DFT results

Pd_6 cluster on monolayer MoTe$_{2}$ (lowest-energy flat-lying configuration) was studied in r²SCAN+rVV10, where its shortest Pd-Pd bond length in the cluster equals 2.67 Å, its shortest distance to a surface Te atom equals 2.53 Å, its Bader charge transfer from the cluster to the support (positive when the cluster loses electrons) equals -0.84 e, its net Hirshfeld spin moment of the cluster equals 0.0 Bohr magnetons and its E$_{adh}$, frozen free-cluster reference (positive = bound) equals 9.05 eV.